First-principles data

With PBEsol on rescaled r²SCAN geometries, we obtain for an extra O atom in amorphous Ru80P20 (in one cell, at the most stable site, with nearby atoms Ru 1.99, Ru 2.02, Ru 2.03, Ru 2.08 Å away, without zero-point energy) (remark: not checked against measurements; a learned potential made the glass) a solution energy per atom at the most stable site relative to triplet O2 gas of -0.88 eV.
With r²SCAN+rVV10//rev-vdW-DF2, we obtain for COOH adsorbed on Rh(211) precovered with 1.7 (Cp) per nm² (1.78 nm² cell) (remark: the same calculation in rev-vdW-DF2 missed its lab check on clean surfaces; the search may have missed a lower arrangement of the layer; the slab's lower magnetic state isn't used) a reaction energy to form it from the gases H2O, CH4 and H2 of 0.95 eV.
Calculations on the complex formed by Al-site Ca and Al-site Mg (Ca_{Al}–Mg_{Al}) in w-aluminium nitride (charge 0, spin 1, about Cs symmetry, nucleus: N with 4 Al at 1.86 to 1.90 Å, 2.79 Å from the atom with the most spin, mean of 2 alike) with HSE06 (remark: the ground state is unsure) yield an a_iso(¹⁴N) of 1.78 MHz, a dipolar hyperfine coupling T of ¹⁴N (A∥ = A_iso + 2T) of 1.73 MHz, an atomic spin population (Voronoi partitioning) of 0.060 electrons, an atomic s spin population ρs (PAW sphere) of 0.002 electrons and a net p-electron spin within the atom's projector augmented-wave sphere of 0.045 electrons.
Calculations on a free-standing (011) film of 8 cation layers cut from monoclinic (P21/c) Hf0.5Zr0.5O2 (Hf and Zr in alternate planes, with 1 × (3 O replaced by 2 N) on each face per 38 Å² cell) with r²SCAN+rVV10 (remark: not checked against measurements) yield a mean cation–anion bond length in cation layer 7 (numbered from the higher-vacuum-level side) of 2.140 Å and a mean cation–anion bond length in cation layer 8 (numbered from the higher-vacuum-level side) of 2.060 Å.
With HSE06-D3(BJ)//r²SCAN+rVV10 with a ωB97M-V cluster correction, we obtain for the etch step (*Si)2(*SiF)SiF + F(g) → (*Si)(*SiF)SiF2 + *Si• (F• breaking the Si-Si back bond) on (2×1) Si(100) with F on every dimer atom, one each (1.18 nm² cell) (remark: not checked against measurements; the path was followed in a higher electronic state) an E(product) − E(separated reactants) of -3.59 eV.
Calculations on the complex formed by the Zr vacancy and a H interstitial (V_{Zr}–H_{i}) in zirconium orthosilicate in I41/amd (charge -1, C1 symmetry) with r2SCAN yield a H–O bond length at the defect of 0.977 Å, a d(H···O) from the defect H to the closest acceptor it faces of 2.08 Å, a d(O–O) at the defect of 1.486 Å and a total spin magnetic moment of 0 μB.
With r2SCAN, we obtain for one F atom replacing one O atom in amorphous In-Ga oxide (In:Ga atomic ratio 2:1) (remark: a learned potential made the glass; not checked against measurements; a lower hop is often missed; one hop doesn't show how mobile it is; the sites that gave a value needn't be typical) a σ(Ea) over sites, lowest single hop of F, q = +1 of 0.75 eV.
Calculations on the reaction O-AlMe2* + H2 → O-AlHMe* + CH4 (co-reactant's ligand exchange; following O-H* + AlMe3 → O-AlMe2* + CH4; the grafted Al is bonded to one O and one OH of the surface) on α-cristobalite SiO2(101) at a hydroxyl coverage of 4.9 nm⁻² (one OH per silanol Si) (1.63 nm² cell) with transition-state theory on RPBE//r²SCAN+rVV10 (remark: r2SCAN+rVV10 missed its lab check on barriers) yield a log10 of the number of barrier crossings per second per free site from the gas at 1 Torr and 100 °C of -17.8, a log10 of the number of barrier crossings per second per free site from the gas at 1 Torr and 200 °C of -13.0, a log10 of the number of barrier crossings per second per free site from the gas at 1 Torr and 300 °C of -9.9 and a log10 of the number of barrier crossings per second per free site from the gas at 1 Torr and 400 °C of -7.7.
With HSE06, we obtain for a near-interface V_O–S defect in the a-Al2O3/β-Ga2O3(-201) stack (1.1 Å into the β-Ga2O3 from interface 1) (remark: one site in one model; shallow levels aren't counted) a lowest-formation-energy charge state, EF at VBM of β-Ga2O3 of 2 e and a stable defect charge with Fermi energy at the conduction band bottom of β-Ga2O3 of 0.00 e.
With r2SCAN, we obtain for an O atom (bonded to 2 Ga and 1 Zn; 2.32 Å from the defect) at an O vacancy with one H 3.5 Å away (charge -1; as H on metal; the missing O was bonded to 3 In and 1 Ga; the metals nearest to the vacant site are In at 1.6 Å, In at 1.8 Å, In at 2.2 Å, Zn at 3.5 Å and Ga at 3.6 Å) in amorphous InGaZnO4 (remark: not checked against measurements; a learned potential made the glass; metals trap two of the electrons, and in HSE06 such forms are almost never as stable as charge +1; without the cell's charged background, about 0.2 eV higher per unit of positive charge; with the core hole its sign may differ) an initial-state contribution to the O 1s binding energy shift from the average over O atoms in the defect-free film of -0.61 eV and an initial-state O 1s core-level binding energy shift relative to the same atom in the defect-free structure of -0.28 eV.
Calculations on the substitutional Zr-F pair (both on Cu sites) in copper in Fm-3m (108-site supercell, 4.24 Å apart, on lattice sites 3.57 Å apart, sharing no host neighbours) with r2SCAN yield a change in relaxation volume upon pair formation of 1.2 Å3, a largest displacement among the host lattice atoms of 0.12 Å, a partial charge on zirconium from Bader analysis of 1.49 e, a shortest Zr-Cu interatomic distance of 2.63 Å, an offset Δr(Zr) from the lattice site of 0.03 Å and a partial charge on fluorine from Bader analysis of -0.75 e.
With r²SCAN+rVV10, we obtain for the reaction Sr-O + NH3 → Sr-NH2 + H-O of one molecule with one Sr-O bond in amorphous SrTiO3 (at one 2.5 Å bond picked as typical, with the attacked Sr bonded to 8 O, and the leaving O to 1 Ti and 3 Sr at angles of 94°, 106° and 114° to the bond, before the molecule comes) (remark: a learned potential made the glass) a Bader charge on the attacked Sr atom of 1.59 e and a Bader charge of the leaving oxygen of -1.28 e.
With PBEsol on r²SCAN+rVV10 geometries, we obtain for rutile TiO2 ((101) film clamped to the lattice of SnO2, space group P1, the ideal rutile cell's axes) (remark: this method missed its lab check) an ε∞,aa of 6.37, a bb component of the electronic dielectric tensor of 6.37 and a clamped-ion dielectric constant in the c direction of 8.32.
With HSE06 on r²SCAN geometries, we obtain for a Ga atom (bonded to 5 O; to 4 O without the defect; 3.44 Å from the defect) at interstitial H (charge -1; as a hydroxyl; nearest metals Zn at 2.4 Å, Zn at 2.5 Å, Zn at 2.6 Å, Zn at 2.6 Å and Ga at 3.2 Å) in amorphous oxide of Ga and Zn in the atomic ratio 1:2 (remark: such values missed their lab check; a learned potential made the glass; metals trap two of the electrons, and in HSE06 such forms are almost never as stable as charge +1; includes a lasting rearrangement of the glass) a quadrupole interaction constant C_Q of the ⁷¹Ga nucleus of 17.0 MHz.
With r2SCAN, we obtain for the complex formed by Mg-site B and Mg-site Li (B_{Mg}–Li_{Mg}) in magnesia in Fm-3m (in its lowest form at each charge) (remark: not checked against measurements) a lowest principal elastic dipole moment at charge 0 (positive sign: defect expands the lattice) of -3.2 eV, a second-largest principal component of the elastic dipole tensor for charge state 0 (positive if the defect expands the lattice) of -1.0 eV and a largest principal value of the elastic dipole tensor in charge state 0 (positive for lattice expansion) of 5.5 eV.
Calculations on the complex formed by P-site C and the P vacancy (C_{P}–V_{P}) in zinc-blende indium(III) phosphide (charge +1, spin 1/2, about Cs symmetry, nucleus: C with 4 In at 2.17 to 2.26 Å, part of the defect, 6.62 Å from the atom with the most spin) with r²SCAN on HSE06 geometries (remark: this charge is never the stable one) yield an atomic spin population (Voronoi partitioning) of 0.007 electrons.
With r²SCAN ΔSCF on r²SCAN+rVV10 geometries, we obtain for a C atom (bonded to 3 H and Ga, and to Hf of the surface) of intact adsorbed GaMe3 on bare monoclinic HfO2(001) (coverage 0.95 per nm²) (remark: its lab check passed, but had no case like this; the surface is metastable, as it has a lower form) a C 1s core ionization energy (relative to the vacuum level of the surface with no adsorbate, calibrated using one experimental peak) of 288.96 eV.
Calculations on a-In-Zn-O (In:Zn = 1:2) containing an O_i defect with r2SCAN (remark: a learned potential made the glass; not checked against measurements; it may sooner change its charge at most sites; a lower hop is often missed) yield a standard deviation over sites of the lowest single-hop barrier (charge 0, the O-O bond passes to another pair of O) of 0.21 eV.
Calculations on a C atom (bonded to N and 2 C; one of 2 alike) of intact adsorbed benzotriazole on bare Ge(100), with buckled dimers (p(2×2)) (coverage 0.78 per nm²) with PBEsol ΔSCF on r²SCAN+rVV10 geometries (remark: not checked against measurements; less sure, as electrons probably drifted into a level that the hole pulls down) yield a core-level C 1s binding-energy shift (relative to C bonded to N and 2 C in gaseous benzotriazole, a mean over 2 such atoms) of -0.27 eV.
With r2SCAN, we obtain for N-site F (F_{N}) in wurtzite gallium(III) nitride in P63mc (charge 0, C1 symmetry, atom: the defect's F, with 3 Ga as neighbours) a highest single-atom vibrational wavenumber with all other atoms frozen of 428 cm⁻¹, a second-highest vibrational wavenumber from the single-atom partial Hessian (all other atoms frozen) of 324 cm⁻¹ and an Einstein wavenumber along the softest principal axis (all other atoms fixed) of 191 cm⁻¹.
With r2SCAN, we obtain for Ru substituting for Al at the coincidence interface of Al-terminated θ-CuAl2(001) with O-terminated α-quartz SiO2(0001) (substituting for Al 2.2 Å from the interface plane, one solute atom per 1.08 nm², matched at 3:5 surface cells, rotated by 15°, SiO2 strained by 3.5% and -0.4%) (remark: not checked against measurements; an idealized interface, with no sites tried inside the SiO2; the partner has distorted; may depend strongly on the coverage; an atom of the other material was displaced; the solute relaxes over 1 Å off that site) an E_seg relative to a substitutional site in bulk CuAl2 (negative if bound) of -1.12 eV.
With PBEsol (partly with r²SCAN force constants) + T-matrix and Boltzmann transport, we obtain for O-site H (H_{O}) in α-aluminium oxide (charge -2, 1 unpaired electron, H relaxed off the site, like an interstitial beside a vacancy, no free-carrier scattering, 1e20 defects/cm³, averaged over directions) (remark: the same calculation in r2SCAN missed its lab check on dopants that give free carriers; leaves out scattering by the defect's spin or reorientation) a κ_lat at 300 K with the defects modeled as pure mass disorder of 36.1 W/mK.
With HSE06 ΔSCF, we obtain for a Hf atom (bonded to 5 O at 1.95 to 2.16 Å and 1 H at 2.04 Å; bonded to the added H; 0.6 Å into the amorphous HfO2 from the interface) at an O vacancy with added H (charge -1; 1.5 Å into the amorphous HfO2 from the interface) in a stack of a-HfO2/a-SiO2 stack (remark: atoms' shifts narrowly missed their lab check; one small model of the interface; the frozen core made Hf's shifts 21% too large in test molecules) a change in the same atom's Hf 4f binding energy on introducing the defect of -0.21 eV.
Calculations on interstitial H in amorphous In-Ga-Sn-Zn oxide (In:Ga:Sn:Zn = 2:1:1:2) (charge -1, as a hydroxyl whose O is bonded to Sn at 2.05 Å, In at 2.22 Å, In at 2.58 Å, with the next O 1.46 Å from H) with r2SCAN (remark: a learned potential made the glass; this method's wavenumbers just missed their lab check) yield an ω(O-H), harmonic stretch of 2462 cm⁻¹, an O-H bond length of 1.030 Å and a net atomic charge of H from Bader analysis of 0.61 e.
With r²SCAN+rVV10, we obtain for the reaction F* + H* → HF(g) (recombinative desorption) at neighbouring atoms of two dimers in one row (Ge-F and Sn-H) on otherwise clean Ge(001)-2×1 (2.56 nm² cell) a ZPE correction to Ea of -0.07 eV and a ZPE contribution to the reaction energy, taken to the separated products of 0.02 eV.
Calculations on (001) cleavage with F replacing Si atoms at the fracture plane in moly disilicide in I4/mmm (C11b structure, 2.44 F per nm² or 1 per 4 primitive cells of the plane, neutral cell, cut between atomic planes 1.33 Å apart, with Si outermost on both sides) with r2SCAN yield a rigid decohesion energy at an opening of 2.2 Å of 3.842 J/m² and an unrelaxed W_sep at large separation of 4.153 J/m².
With DD-PBE0 on HSE06 geometries, we obtain for the complex formed by Sn-site Sb and the Sn vacancy (Sb_{Sn}–V_{Sn}) in cassiterite (stannic oxide) (charge -2, spin 1/2, about C1 symmetry, nucleus: Sb with 6 O at 1.88 to 2.07 Å, part of the defect, 5.11 Å from the atom with the most spin) (remark: not fully relaxed) an atomic spin population (Voronoi partitioning) of 0.000 electrons.
With ωB97M-V//ωB97X-D3(BJ), we obtain for the gas-phase ion-pair formation e⁻ + SbCl3(SMe2) → SbCl2(SMe2)⁺ + Cl⁻ + e⁻ (remark: not checked against measurements) a 0 K thermochemical limit for the reaction of 6.17 eV.
With r²SCAN+rVV10 on rescaled r²SCAN geometries, we obtain for Ar bound to the Ti vacancy in titanium disilicide in Fddd (Ar next to 4 Ti and 10 Si, one Si atom moved from its own site to a site of Ti, including the vacancy's formation, Ar taken from Ar gas, removed Ti referred to the pure element) (remark: not checked against measurements) a solution energy E_sol excluding zero-point energy of 9.55 eV and a ΔE_sol (with r2SCAN ZPE correction) of 9.59 eV.
With detailed balance with unit sticking on optB88-vdW//rev-vdW-DF2, we obtain for CH3C(CH2)NH2 adsorbed on Pt(111) (remark: the same calculation in rev-vdW-DF2 missed its lab check on binding energies) a base-10 logarithm of the desorption rate constant in s⁻¹ at 200 °C of -1.2, a base-10 logarithm of the desorption rate constant in s⁻¹ at 300 °C of 2.4 and a base-10 logarithm of the desorption rate constant in s⁻¹ at 400 °C of 4.8.
With PBEsol, we obtain for the band of the Al-C stretch of CH3 bonded to Al (mixed with the rock of CH3 bonded to Al; one mode per cell) at the reacting site after the step AlMe3 → AlMe2* + Me* on Ru(0001), with a quarter layer of O in hcp hollows (2×2) (1.0 nm² cell) (remark: the product may have lower forms) a bond length averaged over the stretching bonds of 1.949 Å.
Calculations on an O atom (bonded to 2 Ga and 1 Zn; 3.53 Å from the defect) at interstitial H (charge -1; as H on metal; nearest metals Ga at 1.7 Å, Zn at 1.8 Å, Ga at 2.7 Å, Ga at 3.1 Å and In at 3.2 Å) in amorphous In-Ga-Zn oxide (In:Ga:Zn = 2:3:1) with LAK on r²SCAN geometries (remark: such values missed their lab check; a learned potential made the glass; usually not the lowest form at this charge) yield an oxygen-17 quadrupolar coupling C_Q of 4.58 MHz.